DFT results

- I6Li2Te, Se_Te center in a sheet, on 1 of 7 sublattice sites: MACE-MPA-0+D3(BJ) (machine-learned potential) substitution energy E_sub 0.89 eV
- O4Sc2Sr (#227), Cd_Sc center, on 1 of 8 sublattice sites: GGA-PBEsol substitution energy E_sub 7.87 eV